r2SCAN+SOC predicts that Sc2Zn3In3 (Pmmm) has a heat of formation of -0.37 eV/atom.